Simulation summary

formula  system  functional  remark  result
amorphous SiO2 (densified)  one CO molecule, guest at the saddle point in one glass model's migration bottleneck, inside a ring with 7 Si and 7 O members, centred 2.03 Å from the nearest atom before gas insertion, tightest contact C to O 2.41 Å  r2SCAN+rVV10  the glass is a bond-switching model  q_Bader(molecule) -0.04 e; intramolecular bond distance 1.142 Å; displacement of the most displaced atom of the amorphous host 0.63 Å; E_strain (glass) 0.88 eV
hydrogenated a-SiC containing 42 atom % H (Si40C44H60 supercell)  one CO2 molecule, at the transition state in the bottleneck of one simulation cell, centered 1.73 Å from the nearest atom of the unperturbed glass, shortest contact O···H 2.02 Å  r2SCAN+rVV10  the glass is a bond-switching model; for the intact gas, which may also react with the glass  q_Bader(molecule) -0.09 e; max. bond length (molecule) 1.169 Å; displacement of the most displaced atom of the amorphous host 1.02 Å; E_strain (glass) 0.52 eV
hydrogen-free a-SiOC containing 9 at.% carbon (Si42C10O64 cell)  one triplet O2 molecule, most stable site in a single supercell, center 3.04 Å from the nearest unperturbed host atom, shortest guest–host distance d(O–O) = 3.07 Å, static  r2SCAN+rVV10  the glass is a bond-switching model; the search can miss sites where the gas takes an electron or reacts  q_Bader(molecule) -0.01 e; spin moment on the molecule normalized to the free-molecule value 0.99; intramolecular bond distance 1.224 Å; displacement of the most displaced atom of the amorphous host 0.02 Å; E_strain (glass) 0.00 eV
amorphous organosilicate dielectric (SiCOH) containing one -CH3 group per silicon atom (simulated as Si22C22O33H66)  one NH3 molecule, lowest-energy interstitial site of one cell, centre 2.37 Å from the nearest pristine host atom, shortest contact with the host H···O 2.27 Å, static configuration  r2SCAN+rVV10  the glass is a bond-switching model  q_Bader(molecule) 0.00 e; max. bond length (molecule) 1.021 Å; displacement of the most displaced atom of the amorphous host 0.42 Å; E_strain (glass) 0.04 eV
hydrogenated amorphous carbon (a-C:H) with 36% H (modelled as C96H54)  one HF molecule, at one cell's bottleneck, in a ring of 26 C atoms, centred 1.44 Å from the nearest atom of the undisturbed glass, closest contact H to C 1.64 Å, at the transition state  r2SCAN+rVV10  the glass is a bond-switching model  q_Bader(molecule) -0.11 e; intramolecular bond distance 0.969 Å; displacement of the most displaced atom of the amorphous host 0.65 Å; E_strain (glass) 0.33 eV
hydrogenated amorphous silicon nitride (SiN:H) with 20% H (modelled as Si44N62H26)  one CH4 molecule, at one cell's bottleneck, in a ring of 6 Si and 6 N atoms, centred 1.58 Å from the nearest atom of the undisturbed glass, closest contact H to H 1.75 Å, at the transition state  r2SCAN+rVV10  the glass is a bond-switching model  q_Bader(molecule) -0.07 e; max. bond length (molecule) 1.109 Å; displacement of the most displaced atom of the amorphous host 2.87 Å; E_strain (glass) 1.85 eV; residual strain energy after gas removal 0.22 eV
hydrogenated amorphous silicon, with 10% H (modelled as H12Si108)  one H2 molecule, at one cell's bottleneck, in a ring of 12 Si atoms, centred 1.46 Å from the nearest atom of the undisturbed glass, closest contact H to H 1.70 Å, at the transition state  r2SCAN+rVV10  a learned potential made the glass; for the intact gas, which may also react with the glass  q_Bader(molecule) -0.05 e; intramolecular bond distance 0.744 Å; displacement of the most displaced atom of the amorphous host 0.47 Å; E_strain (glass) 0.32 eV
Si27C18O45H54 model of porous organosilicate glass (SiCOH) with two methyls for every three silicon atoms  one HCl molecule, lowest-energy interstitial site of one cell, centre 2.91 Å from the nearest pristine host atom, shortest contact with the host H···O 1.86 Å, static configuration  r2SCAN+rVV10  the glass is a bond-switching model  q_Bader(molecule) -0.02 e; intramolecular bond distance 1.303 Å; displacement of the most displaced atom of the amorphous host 0.23 Å; E_strain (glass) 0.03 eV